DFT results

*Rh(CH$_{2}$CHCH$_{2}$) → *Rh + *CH$_{2}$CHCH$_{2}$ on Rh(111); rev-vdW-DF2 (remark: this method missed its lab check); transition-state energy relative to the adsorbed reactant 0.38 eV
Mo(NH)F* → MoNF* + H* on the Mo/N-terminated β-Mo$_{2}$N(001) surface; optB88-vdW//rev-vdW-DF2 (remark: the same calculation in rev-vdW-DF2 missed its lab check); transition-state energy relative to the adsorbed reactant 1.22 eV
bond scission of adsorbed CH$_{3}$C(CH$_{3}$)O that gives CH$_{3}$C(CH$_{2}$)O* and H* on molybdenum (110); RPBE//rev-vdW-DF2; transition-state energy relative to the adsorbed reactant 0.51 eV; E$_{a}$,app (from the gas-phase reactant) -0.18 eV
reaction NiCp(NO)* → Ni(Cp)* + NO* on Ni(111); rev-vdW-DF2 (remark: this method missed its lab check); transition-state energy relative to the adsorbed reactant 0.44 eV; E$_{a}$,app (from the gas-phase reactant) -1.73 eV
reaction Ir(acac)(CO)* → Ir(acac)* + CO* on Al/Ir-terminated IrAl(110), acac: acetylacetonate; RPBE//rev-vdW-DF2 (remark: the barrier may be far too high, as the path may not begin at the reactant's lowest pose; the top lies below the separated reactants or products); transition-state energy relative to the adsorbed reactant -0.19 eV
decomposition of CH$_{4}$* into CH$_{3}$* and H* over Si/Ti-terminated TiSi$_{2}$(131) in the C54 phase (lattice constants ordered a < b < c); RPBE//rev-vdW-DF2; transition-state energy relative to the adsorbed reactant 1.05 eV; E$_{a}$,app (from the gas-phase reactant) 1.02 eV
the reaction CH3CHCH2* → CH2CHCH2* + H* on Ir(111); optB88-vdW//rev-vdW-DF2 (remark: the same calculation in rev-vdW-DF2 missed its lab check); transition-state energy relative to the adsorbed reactant 0.66 eV; E$_{a}$,app (from the gas-phase reactant) -0.68 eV
bond scission of adsorbed CH$_{3}$CH$_{2}$C that gives CH$_{3}$CHC* and H* on ruthenium (10-15); r2SCAN+rVV10//rev-vdW-DF2 (remark: the same calculation in rev-vdW-DF2 missed its lab check); transition-state energy relative to the adsorbed reactant 0.40 eV
the reaction Cu(acac)* → Cu* + acac* on Cu(111), acac: acetylacetonate; r2SCAN+rVV10//rev-vdW-DF2 (remark: the same calculation in rev-vdW-DF2 missed its lab check); transition-state energy relative to the adsorbed reactant 0.65 eV
dissociation of adsorbed AlHCl into adsorbed AlCl and H on the Al/Ni-terminated NiAl(110) surface; rev-vdW-DF2 (remark: this method missed its lab check); transition-state energy relative to the adsorbed reactant 0.06 eV
the reaction Al(CH3O)(CH3)* → Al(CH3)* + CH3O* on Al-terminated Al3Ta(110); RPBE//rev-vdW-DF2; transition-state energy relative to the adsorbed reactant 0.79 eV
dissociation of adsorbed CH$_{2}$CHC into adsorbed CHCHC and H on the Ni/Si-terminated NiSi(111) surface; rev-vdW-DF2 (remark: this method missed its lab check); transition-state energy relative to the adsorbed reactant 1.05 eV
the reaction SiHOC(CH3)(CHC(CH3)(O))* → SiOC(CH3)(CHC(CH3)(O))* + H* on Si-terminated CoSi2(111); rev-vdW-DF2 (remark: this method missed its lab check); transition-state energy relative to the adsorbed reactant 1.04 eV
the reaction B2* → 2 B* on Al-terminated RuAl(100); RPBE//rev-vdW-DF2 (remark: the saddle has no imaginary mode on a rigid slab; the top lies below the separated reactants or products); transition-state energy relative to the adsorbed reactant 1.04 eV
the reaction CH3CH* → CH2CH* + H* on Co/Si-terminated CoSi(100); r2SCAN+rVV10//rev-vdW-DF2 (remark: the same calculation in rev-vdW-DF2 missed its lab check; the slab's lower magnetic state isn't used); transition-state energy relative to the adsorbed reactant 0.28 eV
surface decomposition of SiBr$_{3}$CH$_{3}$* to SiBr$_{2}$CH$_{3}$* + Br* on the Si termination of tetragonal-phase MoSi$_{2}$(112); rev-vdW-DF2 (remark: this method missed its lab check); transition-state energy relative to the adsorbed reactant 0.57 eV; E$_{a}$,app (from the gas-phase reactant) 0.03 eV